With r²SCAN ΔSCF, we obtain for an O atom (of a hydroxyl; neighbours Ga at 1.92 Å (which has 4 O), Ga at 2.12 Å (5 O), Zn at 2.28 Å (5 O); H at 1.014 Å; 1.01 Å from the defect) at interstitial H (charge -1; as a hydroxyl; nearest metals Ga at 2.5 Å, Ga at 2.6 Å, Zn at 2.6 Å, In at 2.7 Å and Ga at 2.8 Å) in amorphous phase of InGaZnO4 (270 K/ps quench) (remark: a learned potential made the glass; it may ionize in a larger cell; metals trap two of the electrons, and in HSE06 such forms are almost never as stable as charge +1; includes a lasting rearrangement of the glass; without the cell's charged background, about 0.2 eV higher per unit of positive charge) an O 1s BE shift vs. mean O BE of the defect-free film of 2.07 eV.